1. TaPtS4 [P2/m]: PBE+D3(BJ) lattice constant a 5.489 Å, lattice constant b 3.498 Å, lattice constant c 5.977 Å, density 7.296 g/cm³, mean distance to the nearest neighbour 2.427 Å, β of the conventional cell 90.47 °
2. Sr2MnO3 [C2/c]: r2SCAN computed gap between filled and empty bands at the mesh's k-points, which can be wider than the band gap (0 if under 0.1 eV) 2.09 eV
3. Cs2AuInBr6 [P4/mmm]: r2SCAN computed band gap 0.0 eV
4. Sn2CO2 [I-4m2]: PBE+D3(BJ) (remark: doubtful: the gap is so narrow that the bands may be crossed or inverted) computed smallest direct gap 0.143 eV
5. MgZn5O6 [P3m1], +2% biaxial strain in the (0001) plane: PBEsol volume 12 Å³/atom
6. Li2TaNbO6 [C2], -0.75% biaxial strain in the (001) plane: PBE hole mass (harmonic mean over directions) 1.549 m_e, energy relative to the unstrained cell 1.302 meV/atom, mean in-plane stress, positive in tension -1.807 GPa
7. Al7Ga2P3As6 [Cm], -4.5% uniaxial strain along [100], other dimensions held: LDA hole mass (harmonic mean over directions) 0.243 m_e
8. SrZnOTe [Cmcm]: PBE hole mass (harmonic mean over directions) 0.347 m_e
9. Al2PAs [R3m]: BLYP electron effective mass 0.36 m_e
10. Al3GaO6 [Cm]: r2SCAN lowest optical phonon at the zone centre (negative if imaginary) 163.1 cm⁻¹
11. TaCoAl [Cmmm]: MACE-MPA-0 (machine-learned potential) bulk modulus 174 GPa
12. Pt3Ga7 [Im-3m]: PET-OMAD-S (machine-learned potential) formation energy -0.5 eV/atom
13. ScSbSe2Te [R3m]: SevenNet-l3i5+D3(BJ) (machine-learned potential) lowest optical phonon at the zone centre (negative if imaginary) 55.42 cm⁻¹
14. Hf2ZrTiN4 [P2/m], -1% biaxial strain in the (001) plane: PBEsol volume 11 Å³/atom
15. PtNiAl [P3m1]: EAM (force field) (remark: doubtful: it relaxed to a cell whose proportions differ from the given one's by over 8%) elastic constant C44 41.14 GPa, Poisson's ratio (Hill average) 0.360, longitudinal speed of sound in a polycrystal 4.410 km/s, transverse speed of sound in a polycrystal 2.062 km/s, elastic Debye temperature 287.9 K
16. Si5GeN8 [Pm], -3% uniaxial strain along [100]: PBEsol volume 11 Å³/atom
17. C15 LuCo2: PBEsol (remark: without LO-TO splitting) highest zone-center phonon 279 cm-1
18. copper difluoride, freestanding sheet: PBE+U largest spin moment on one atom 0.819 μB
19. ScInN2 [C2/m], +3% biaxial strain in the (001) plane: PBEsol lattice constant a 17.23 Å, lattice constant b 3.328 Å, lattice constant c 5.512 Å, density 6.312 g/cm³, mean distance to the nearest neighbour 2.238 Å, shortest distance from In to its first shell of neighbours 2.239 Å
20. MgCrO3 [Pm-3m]: PBEsol density of states within about 0.2 eV of the Fermi level 0.707 states/eV per atom, spin polarisation near the Fermi level 68.64 %, largest spin moment on one atom 1.289 μB
21. Mg2ZnO3 [P-3m1], -2.4% uniaxial strain along [0001]: r2SCAN static dielectric constant 13
22. 4H-zinc monosulfide, -0.75% biaxial strain in the (0001) plane: Stillinger-Weber (force field) energy relative to the unstrained cell 0.766 meV/atom, mean in-plane stress, positive in tension -0.867 GPa
23. GaAlAsSb [R3m]: MACE-MPA-0 (machine-learned potential) lowest optical phonon at the zone centre (negative if imaginary) 50.52 cm⁻¹
24. SnSi3 [R3m], +0.5% uniaxial strain along [11-20]: AM05 (remark: without LO-TO splitting) highest zone-center phonon 470 cm-1